{"compound": "a-Fe56B34C10", "method": "r²SCAN", "remark": "a learned potential made the glass", "density [g/cm³]": 6.764, "mean coordination": 10.9, "mean bond length [Å]": 2.300, "formation energy [eV/atom]": 0.107}
{"compound": "a-Ge42As22S27Te9", "method": "r²SCAN+rVV10", "remark": "a learned potential made the glass", "density [g/cm³]": 4.343, "Young's modulus [GPa]": 34.9, "mean coordination": 3.05, "mean bond length [Å]": 2.434, "formation energy [eV/atom]": -0.0484}
{"compound": "amorphous Fe83B10Si7", "method": "r²SCAN", "remark": "a learned potential made the glass", "density [g/cm³]": 7.274, "mean coordination": 12.5, "mean bond length [Å]": 2.534, "formation energy [eV/atom]": 0.0245}
{"compound": "a-Hf0.53La0.38Zr0.09O0.982N0.552", "method": "r²SCAN+rVV10", "remark": "a learned potential made the glass", "density [g/cm³]": 7.921, "Young's modulus [GPa]": 115, "mean coordination of the cations": 5.99, "mean bond length [Å]": 2.277, "formation energy [eV/atom]": -2.97}
{"compound": "a-Ga18Se82", "method": "r²SCAN+rVV10", "remark": "a learned potential made the glass", "density [g/cm³]": 4.362, "Young's modulus [GPa]": 16.3, "mean coordination": 2.50, "mean bond length [Å]": 2.397, "formation energy [eV/atom]": -0.201}
{"compound": "amorphous Si84La16 oxide", "method": "r²SCAN+rVV10", "remark": "a learned potential made the glass", "density [g/cm³]": 2.956, "Young's modulus [GPa]": 63.5, "mean coordination of the cations": 4.39, "mean bond length [Å]": 1.828, "formation energy [eV/atom]": -3.10}
{"compound": "amorphous Si oxynitride with 50% N", "method": "r²SCAN+rVV10", "remark": "a learned potential made the glass", "density [g/cm³]": 2.691, "Young's modulus [GPa]": 160, "mean coordination of the cations": 3.98, "mean bond length [Å]": 1.690, "formation energy [eV/atom]": -1.89}
{"compound": "Zr54Ni21Cu17Si8 metallic glass", "method": "r²SCAN", "remark": "a learned potential made the glass", "density [g/cm³]": 7.003, "mean coordination": 12.1, "mean bond length [Å]": 2.926, "formation energy [eV/atom]": -0.270}
{"compound": "amorphous Ta75Ga19Al6 oxide", "method": "r²SCAN+rVV10", "remark": "a learned potential made the glass", "density [g/cm³]": 6.849, "Young's modulus [GPa]": 84.4, "mean coordination of the cations": 5.30, "mean bond length [Å]": 1.938, "formation energy [eV/atom]": -2.86}
{"compound": "amorphous 69.4ZnO–17.6Ga2O3–12.9HfO2 (mol%)", "method": "r²SCAN+rVV10", "remark": "a learned potential made the glass", "density [g/cm³]": 6.095, "Young's modulus [GPa]": 106, "mean coordination of the cations": 4.52, "mean bond length [Å]": 1.975, "formation energy [eV/atom]": -2.02}
{"compound": "amorphous In47Ge20Sn17Al16 oxide", "method": "r²SCAN+rVV10", "remark": "a learned potential made the glass", "density [g/cm³]": 5.857, "Young's modulus [GPa]": 104, "mean coordination of the cations": 5.30, "mean bond length [Å]": 2.031, "formation energy [eV/atom]": -1.99}
{"compound": "amorphous 36.1Bi2O3–51.7ZrO2–12.2TiO2 (mol%)", "method": "r²SCAN+rVV10", "remark": "a learned potential made the glass", "density [g/cm³]": 7.198, "Young's modulus [GPa]": 75.0, "mean coordination of the cations": 5.68, "mean bond length [Å]": 2.195, "formation energy [eV/atom]": -2.48}
{"compound": "amorphous 78ZnO–18.9Al2O3–3In2O3 (mol%)", "method": "r²SCAN+rVV10", "remark": "a learned potential made the glass", "density [g/cm³]": 4.695, "Young's modulus [GPa]": 99.8, "mean coordination of the cations": 4.25, "mean bond length [Å]": 1.937, "formation energy [eV/atom]": -2.13}
{"compound": "amorphous 66.7SnO2–13.3In2O3–7.9Al2O3–12.1ZnO (mol%)", "method": "r²SCAN+rVV10", "remark": "a learned potential made the glass", "density [g/cm³]": 6.253, "Young's modulus [GPa]": 121, "mean coordination of the cations": 5.51, "mean bond length [Å]": 2.049, "formation energy [eV/atom]": -1.92}
{"compound": "a-Si20Te80", "method": "a learned potential", "density [g/cm³]": 4.861, "number density [atoms/nm³]": 27.18, "mean coordination": 2.525}
{"compound": "amorphous Si73P15Al12 oxide", "method": "r²SCAN+rVV10", "remark": "a learned potential made the glass", "density [g/cm³]": 2.310, "Young's modulus [GPa]": 68.5, "mean coordination of the cations": 4.03, "mean bond length [Å]": 1.624, "formation energy [eV/atom]": -2.88}
{"compound": "a-Zr0.45Hf0.34Y0.21O1.676N0.146", "method": "r²SCAN+rVV10", "remark": "a learned potential made the glass", "density [g/cm³]": 6.842, "Young's modulus [GPa]": 134, "mean coordination of the cations": 6.32, "mean bond length [Å]": 2.165, "formation energy [eV/atom]": -3.55}
{"compound": "a-Ga12Te88", "method": "r²SCAN+rVV10", "remark": "a learned potential made the glass", "density [g/cm³]": 5.628, "Young's modulus [GPa]": 21.1, "mean coordination": 2.55, "mean bond length [Å]": 2.780, "formation energy [eV/atom]": -0.00248}
{"compound": "a-Ge35As31Te34", "method": "r²SCAN+rVV10", "remark": "a learned potential made the glass", "density [g/cm³]": 5.303, "Young's modulus [GPa]": 30.2, "mean coordination": 3.04, "mean bond length [Å]": 2.587, "formation energy [eV/atom]": 0.0876}
{"compound": "amorphous 29.9In2O3–39ZnO–23.4HfO2–7.8SnO2 (mol%)", "method": "r²SCAN+rVV10", "remark": "a learned potential made the glass", "density [g/cm³]": 7.037, "Young's modulus [GPa]": 110, "mean coordination of the cations": 5.28, "mean bond length [Å]": 2.101, "formation energy [eV/atom]": -2.14}
{"compound": "amorphous Ge5Te64Se31", "method": "r²SCAN+rVV10", "remark": "a learned potential made the glass", "density [g/cm³]": 5.331, "Young's modulus [GPa]": 17.7, "mean coordination": 2.29, "mean bond length [Å]": 2.679, "formation energy [eV/atom]": 0.0691}
{"compound": "a-As24Ga11.5Te39.3S25.2", "method": "a learned potential", "density [g/cm³]": 4.679, "number density [atoms/nm³]": 33.44, "mean coordination": 2.626}
{"compound": "Zr29Hf3.5La2.1O60.2N5.2 glass", "method": "r²SCAN+rVV10", "remark": "a learned potential made the glass", "density [g/cm³]": 5.889, "Young's modulus [GPa]": 125, "mean coordination of the cations": 6.44, "mean bond length [Å]": 2.160, "formation energy [eV/atom]": -3.49}
{"compound": "a-Ge19Se59Te17S5", "method": "r²SCAN+rVV10", "remark": "a learned potential made the glass", "density [g/cm³]": 4.406, "Young's modulus [GPa]": 15.3, "mean coordination": 2.40, "mean bond length [Å]": 2.424, "formation energy [eV/atom]": -0.0868}